DFT results

Task: estimate the HSE06 on r2SCAN geometries result for an O atom (bonded to 2 Ga and 1 Zn; 3.70 Å from the defect) at interstitial H (charge -1; as a hydroxyl; nearest metals Ga at 2.5 Å, Ga at 2.7 Å, In at 2.8 Å, Ga at 3.2 Å and Zn at 3.2 Å) in InGaZnO₄ (amorphous) (remark: such values missed their lab check; a learned potential made the glass; it may ionize in a larger cell; metals trap two of the electrons, and in HSE06 such forms are almost never as stable as charge +1; includes a lasting rearrangement of the glass).
Answer: quadrupole coupling C_Q of ¹⁷O 4.40 MHz

Q: What does ωB97M-V//ωB97X-D3(BJ) give for gaseous Mo(NMe2)2 (name: bis(dimethylamido)molybdenum)?
A: The ground-state spin multiplicity is 5.

Task: estimate the transition-state theory on RPBE//r2SCAN+rVV10 result for the etch step (*O)2SiF2 + COF2(g) → (*O)SiF3 + *OCOF (COF2 breaking the Si-O back bond) on α-quartz SiO₂(0001) at a coverage of 9.7 F nm⁻² (1.44 nm² cell) (remark: r2SCAN+rVV10 missed its lab check on barriers).
Answer: log10 of the rate of crossing the barrier in s⁻¹ (from the gas at 1 Torr, per free site, 25 °C) -52.3, log10 of the rate of crossing the barrier in s⁻¹ (from the gas at 1 Torr, per free site, 250 °C) -29.7 and log10 of the rate of crossing the barrier in s⁻¹ (from the gas at 1 Torr, per free site, 600 °C) -17.6

Q: What does HSE06 hybrid DFT give for rhodium substituting for zirconium in m-ZrO₂ (in its lowest form at each charge) (remark: the supercell may bias an open shell's anisotropy; not checked against measurements)?
A: The change in formation energy at a hydrostatic volume change of -1.5% (charge 0) is -36 meV, the change in formation energy at a hydrostatic volume change of +1.5% (charge 0) is 47 meV, the change in formation energy at -2% biaxial strain in the (001) plane (charge 0) is -288 meV, the change in formation energy at +2% biaxial strain in the (001) plane (charge 0) is 207 meV, the change in formation energy at -1% strain under uniaxial stress along [100] (charge 0) is -8 meV and the change in formation energy at +1% strain under uniaxial stress along [100] (charge 0) is 12 meV.

Q: What does r2SCAN meta-GGA give for an oxygen-site vacancy in A-type La₂O₃ (on the O site with 6 La neighbours at a mean 2.73 Å, net spin 0 μB at charge +2 and 1 μB at charge +1, in a metastable form at charge +2) (remark: the host also self-traps holes; such energies were too low in their lab check)?
A: The vertical emission energy if radiative (hole capture at charge +1) is 1.58 eV and the vertical photoionization energy (hole release from charge +2) is 3.32 eV.

Task: estimate the r2SCAN+rVV10 result for a lone W adatom on the In-alloyed Cu(111) surface, with In in 25% of top-layer sites (remark: this method missed its lab check on metal adatoms; the adatom is metastable, as it's lower once it enters or rearranges the surface; functionals disagree on its spin; the added element's arrangement is assumed).
Answer: adsorption energy from the free atom (negative if bound) -3.752 eV

Q: What does r2SCAN ΔSCF on r2SCAN+rVV10 geometries give for an F atom (bonded to Ti, and to Al of the surface) of intact adsorbed TiF4 on amorphous Al₂O₃ with 7.2 OH groups/nm² (coverage 0.90 per nm²) (remark: not checked against measurements; one small patch, and a learned potential made the glass; the surface is metastable, as it has a lower form; partly dissociated, with a bond stretched by over 18%; a bond of the surface opens)?
A: The core-level F 1s binding-energy shift (relative to F bonded to Ti in gaseous TiF4) is -2.78 eV, the initial-state part of the F 1s shift (relative to F bonded to Ti in gaseous TiF4) is -2.16 eV and the final-state (screening) part of the F 1s shift (relative to F bonded to Ti in gaseous TiF4) is -0.62 eV.

Q: What does RPBE at r2SCAN's lattice give for lithium in an interstitial position in Si (charge +1, Td symmetry, atom: the defect's Li, with 10 Si as neighbours)?
A: The single-atom (Einstein) wavenumber (stiffest axis, with all other atoms held, 64-site cell, one k-point) is 402 cm-1.

Task: estimate the LAK on r2SCAN geometries result for an O atom (bonded to 3 Ga; 4.00 Å from the defect) at interstitial H (charge -1; as a hydroxyl; nearest metals Zn at 2.5 Å, Ga at 2.6 Å, Zn at 2.6 Å, Zn at 2.6 Å and Zn at 2.6 Å) in amorphous Ga-Zn mixed oxide with a molar Ga-to-Zn ratio of 1:1 (remark: such values missed their lab check; a learned potential made the glass; it may ionize in a larger cell; metals trap two of the electrons, and in HSE06 such forms are almost never as stable as charge +1; includes a lasting rearrangement of the glass).
Answer: quadrupole coupling C_Q of ¹⁷O 5.42 MHz

Q: What does DFT-LDA give for ZrO₂:Ga (6.25 cat%) in the monoclinic P21/c phase with compensating V_O on 1.56% of sites (clamped to the polar phase's (001) plane at -2% biaxial strain, in its own lowest orientation, one quasi-random Zr30Ga2O63 cell) (remark: not checked against measurements)?
A: The mean static permittivity (at fixed strain) is 18.8, the static permittivity normal to the film (at fixed strain, with its long axis along the film's normal and its twofold axis in the film's plane) is 16.1, the mean optical permittivity is 5.26, the lowest principal static permittivity (at fixed strain) is 15.8, the middle principal static permittivity (at fixed strain) is 19.6 and the highest principal static permittivity (at fixed strain) is 20.9.

Q: What does transition-state theory on optB88-vdW//r2SCAN+rVV10 give for the reaction [C4H9S]* + HfI4 → I* + [C4H9S]HfI3 at a full inhibitor layer of butanethiol (bound by BuSH → C4H9S* + ½ H2; 5.7 per nm²) on bare Ru(0001) slab (1.57 nm² cell, gas at 10 Pa) (remark: not checked against measurements; the separated products may be too high; with estimated vibrations)?
A: The log10 of the rate constant of desorption of the gaseous product in s⁻¹ (250 °C) is 12.2.

Task: estimate the scalar-relativistic r2SCAN result for a free pair of neutral lithium and antimony atoms (lowest electronic state found, positive if the Sb end is positive).
Answer: dipole moment (0.1 Å apart) -0.08 D, dipole moment (0.125 Å apart) -0.11 D, dipole moment (0.15 Å apart) -0.11 D, dipole moment (0.2 Å apart) -0.04 D, dipole moment (0.25 Å apart) -0.13 D and dipole moment (0.3 Å apart) -0.18 D

Task: estimate the RPBE//rev-vdW-DF2 result for the bond scission of adsorbed Ir(CH₂CHCH₂) that gives Ir(CH₂CHCH)* and H* on iridium (111).
Answer: activation barrier from the adsorbed reactant 1.18 eV

Task: estimate the DFT-LDA result for wurtzite Al0.75Sc0.25N with Zn on 8.33% of the cation sites and Hf on 8.33% of the cation sites (stress-free, one quasi-random Al28Sc12Hf4Zn4N48 cell).
Answer: longitudinal sound speed along c at open circuit 7.51 km/s

Task: estimate the rev-vdW-DF2//r2SCAN+rVV10 result for bis(ethylbenzene)molybdenum adsorbed on AlN(0001) with 3/4 ML NH₂ and 1/4 ML NH₃ on the top-layer Al atoms (1.00 nm² cell) (remark: not checked against measurements; a structure isn't fully relaxed; the polar slab has an unscreened field).
Answer: molecular adsorption energy (negative if bound) -0.80 eV

Q: What does r2SCAN on HSE06 geometries give for copper substituting for hafnium in monoclinic HfO₂ (charge -1, spin 1, about C1 symmetry, nucleus: O with 3 Hf at 2.13 to 2.22 Å and 1 Cu at 2.15 Å, 2.15 Å from the atom with the most spin) (remark: the ground state is unsure; in a test radical the isotropic part was over 25% off the all-electron value)?
A: The isotropic ¹⁷O hyperfine coupling a is -19.6 MHz and the axial ¹⁷O hyperfine coupling b (A∥ = a + 2b) is -9.26 MHz.

Q: What does ωB97X-D3(BJ) give for the gas-phase abstraction SiHCl3 + SiH3 → SiHCl2 + SiH3Cl?
A: The Si-Cl distance (reacting bond in the first reactant) is 2.03 Å, the Si-Cl Mayer bond order (reacting bond in the first reactant) is 1.22 and the Hirshfeld charge on the Si in the first reactant is 0.35 e.

Q: What does scalar-relativistic MP2 give for a free pair of neutral carbon and gallium atoms (lowest electronic state found, head-on collision, by centre-of-mass energy) (remark: not checked against measurements)?
A: The distance of closest approach (at 1 eV) is 1.458 Å, the distance of closest approach (at 3 eV) is 1.374 Å, the distance of closest approach (at 10 eV) is 1.197 Å, the distance of closest approach (at 30 eV) is 0.992 Å, the distance of closest approach (at 100 eV) is 0.738 Å and the distance of closest approach (at 300 eV) is 0.541 Å.

Task: estimate the PBE0-D3(BJ)//ωB97X-D3(BJ) result for the gas-phase reaction MoCl5 + Si(OH)(NH2)3 → Mo(OSi(NH2)3)Cl4 + HCl (second reactant: a molecular model of a silanol on nitride; surface modeled: silicon nitride) (remark: not checked against measurements).
Answer: reaction enthalpy at 298 K -59.5 kJ/mol

Q: What does a mean-field microkinetic model on rev-vdW-DF2 (worse than guessing on published processes) give for thermal ALD of RuAl on Al-terminated RuAl(100) from Ru(C6H6)(chd), then Al(CH3)3, then H2 (doses: 10 Pa for 2 s then 100 Pa for 10 s then 100 Pa for 10 s, with 5 s purges, chd: 1,3-cyclohexadiene) (remark: this model missed its lab check; growth from the precursor alone may be false; the model has no sink for the precursor's carbon, so any that stays limits growth; no growth of RuAl, with solid C favoured; that may be false, as this functional puts deposition too far uphill)?
A: The net Al growth per cycle (100 °C) is 0.00 atoms/nm² and the net Ru growth per cycle (100 °C) is 0.00 atoms/nm².

Q: What does scalar-relativistic r2SCAN give for a free pair of neutral sulfur and palladium atoms (lowest electronic state found, head-on collision, by centre-of-mass energy) (remark: not checked against measurements)?
A: The distance of closest approach (at 1 eV) is 1.631 Å, the distance of closest approach (at 3 eV) is 1.566 Å, the distance of closest approach (at 10 eV) is 1.429 Å, the distance of closest approach (at 30 eV) is 1.239 Å, the distance of closest approach (at 100 eV) is 1.002 Å and the distance of closest approach (at 300 eV) is 0.789 Å.

Q: What does r2SCAN+rVV10 with spin–orbit coupling give for an intralayer S interstitial in free-standing monolayer Janus 2H-WSSe (remark: the same atoms are lower as another defect; such values missed their lab check)?
A: The transition level above valence band (+2/+1) is -0.83 eV, the transition level below conduction band (+2/+1) is 2.40 eV, the transition level relative to the vacuum level (+2/+1) is -6.25 eV, the transition level above valence band (+1/0) is 0.03 eV, the transition level below conduction band (+1/0) is 1.55 eV and the transition level relative to the vacuum level (+1/0) is -5.40 eV.

Q: What does HSE06 on r2SCAN+rVV10 geometries give for Sn-doped m-ZrO₂ (P21/c), 12.5 cat% Sn (stress-free, one quasi-random Zr28Sn4O64 cell) (remark: not checked against measurements)?
A: The highest filled level relative to the polar Pca21 phase's (aligned at the anions) is 0.03 eV and the lowest empty level relative to the polar Pca21 phase's (aligned at the anions) is -0.26 eV.

Task: estimate the DFT (PBEsol) result for wurtzite AlN with Zn on 8.33% of the cation sites and Si on 8.33% of the cation sites ((0001) film at -2% biaxial strain, one quasi-random Al40Zn4Si4N48 cell, uniform polarization reversal through the layered hexagonal structure) (remark: not checked against measurements).
Answer: switching barrier 569.4 meV per formula unit, energy of the reversed state relative to the start, with the dopants left in place 0.6 meV per formula unit and spontaneous polarization (half the charge switched along c) 145.4 μC/cm²